{"compound": "tetragonal intermetallic La2IrAg", "space_group": "P4/mmm", "method": "HSE06 hybrid DFT", "bulk modulus [GPa]": 79}
{"compound": "cubic MgY3N (magnesium yttrium nitride)", "space_group": "Pm-3m", "method": "DFT (PBEsol)", "bulk modulus [GPa]": 77}
{"compound": "TiPdAl5", "space_group": "P4/mmm", "method": "DFT (PBEsol)", "bulk modulus [GPa]": 115}
{"compound": "orthorhombic Ag3NbSe2Te2", "space_group": "Cmm2", "method": "PET-OMAD-S (machine-learned potential)", "bulk modulus [GPa]": 25}
{"compound": "HfTi2SiC4", "space_group": "P3m1", "method": "DFT (PBEsol)", "bulk modulus [GPa]": 172}
{"compound": "tetragonal Cs2Rb2OBr2", "space_group": "I4/mmm", "method": "SevenNet-0 (machine-learned potential)", "bulk modulus [GPa]": 12}
{"compound": "tetragonal LaAgSi (lanthanum silver silicide)", "space_group": "I4_1md", "method": "DFT (PBEsol)", "bulk modulus [GPa]": 86}